r2SCAN+rVV10 predicts that CuGa$_{2}$AsTe$_{2}$ [#119] has a mass density of 5.81 g/cm3, a formation energy with respect to competing phases of 17 meV atom⁻¹ and an E$_{coh}$ of 3.37 eV per atom.
r2SCAN gives SmMgSi [#189] a mass density of 4.99 g/cm3, a formation energy with respect to competing phases of 78 meV atom⁻¹ and a DOS at the Fermi level of 0.36 per eV per atom.
r2SCAN gives Ba3Y2Zr2Si16N28 [Cmm2] a mass density of 4.42 g/cm3, a formation energy with respect to competing phases of 81 meV atom⁻¹ and an E$_{coh}$ of 5.97 eV per atom.
r2SCAN gives alpha-quartz GeO2 [P3121] a mass density of 4.26 g/cm3 and an E$_{coh}$ of 4.95 eV per atom. As measured, it has a density of 4.2797 g/cm³ (α-quartz type, 299 K, X-ray density) and a cohesive energy of 4.9094 eV per atom (hexagonal, 0 K).
r2SCAN predicts that TiB$_{2}$ [#141] has a mass density of 4.55 g/cm3, a formation energy with respect to competing phases of 22 meV atom⁻¹, an E$_{coh}$ of 6.78 eV per atom and a DOS at the Fermi level of 0.05 per eV per atom. Experimentally, TiB2 (P6/mmm) has a density of 4.5 g/cm³ (pore-free) and a cohesive energy of 1860 kJ/mol, or 6.426 eV per atom.
r2SCAN predicts that MgWN$_{2}$ [#187] has a mass density of 9.95 g/cm3, a formation energy with respect to competing phases of 121 meV atom⁻¹ and an E$_{coh}$ of 5.77 eV per atom.
r2SCAN gives Ir$_{2}$In$_{2}$Sn [#54] a mass density of 12.45 g/cm3, a formation energy with respect to competing phases of 87 meV atom⁻¹, an E$_{coh}$ of 4.63 eV per atom and a DOS at the Fermi level of 0.14 per eV per atom.
r2SCAN gives MgTaNb2 [Cmme] a mass density of 8.67 g/cm3, a formation energy with respect to competing phases of 57 meV atom⁻¹, an E$_{coh}$ of 5.58 eV per atom and a DOS at the Fermi level of 1.11 per eV per atom.
HSE06 gives Mg$_{3}$W$_{2}$TeO$_{12}$ [#13] a mass density of 6.40 g/cm3 and a formation energy with respect to competing phases of -8 meV atom⁻¹.
r2SCAN gives Rb$_{2}$TlSbO$_{3}$ [#198] a mass density of 5.44 g/cm3, a formation energy with respect to competing phases of -25 meV atom⁻¹ and an E$_{coh}$ of 3.56 eV per atom.
r2SCAN gives Ca$_{3}$Ge$_{2}$S$_{2}$ [#166] a mass density of 3.40 g/cm3, a formation energy with respect to competing phases of 16 meV atom⁻¹ and an E$_{coh}$ of 4.48 eV per atom.
r2SCAN predicts that ScPtSn [F-43m] has a mass density of 9.18 g/cm3, a formation energy with respect to competing phases of -125 meV atom⁻¹, an E$_{coh}$ of 5.43 eV per atom and a DOS at the Fermi level of 0.87 per eV per atom.